Computed values

[PBEsol on r2SCAN+rVV10 geometries] Ga/Nb-substituted SrTiO3 in the perovskite structure (1 Ti-site Ga and 1 Ti-site Nb per 8 f.u.), minimum-energy configuration among those sampled, fully optimized, P1 symmetry, a ≤ b ≤ c in pseudocubic notation (remark: not checked against measurements): mean Born effective charge of Nb along a = 8.16 e, mean Born effective charge of Nb along b = 8.15 e, mean Born effective charge of Nb along c = 6.55 e, mean Born effective charge of Ga along a = 4.32 e, mean Born effective charge of Ga along b = 4.32 e, mean Born effective charge of Ga along c = 4.27 e
[PBEsol on r2SCAN+rVV10 geometries] Zn/Nb-substituted SrTiO3 in the perovskite structure (1 Ti-site Zn and 2 Ti-site Nb per 8 f.u.), minimum-energy configuration among those sampled, fully optimized, P1 symmetry, a ≤ b ≤ c in pseudocubic notation (remark: not checked against measurements; functionals give different space groups): mean Born effective charge of Nb along a = 7.20 e, mean Born effective charge of Nb along b = 7.20 e, mean Born effective charge of Nb along c = 7.98 e, mean Born effective charge of Ti along a = 7.00 e, mean Born effective charge of Ti along b = 7.00 e, mean Born effective charge of Ti along c = 6.39 e
[PBEsol on r2SCAN+rVV10 geometries] Y/Nb-substituted SrHfO3 in the perovskite structure (1 Hf-site Y and 1 Hf-site Nb per 8 f.u.), most favorable arrangement found, cell and ions relaxed, space group P-1, referred to pseudo-cubic axes a ≤ b ≤ c (remark: not checked against measurements): mean Born effective charge of Nb along a = 7.16 e, mean Born effective charge of Nb along b = 7.14 e, mean Born effective charge of Nb along c = 6.60 e, mean Born effective charge of Y along a = 4.32 e, mean Born effective charge of Y along b = 4.28 e, mean Born effective charge of Y along c = 4.63 e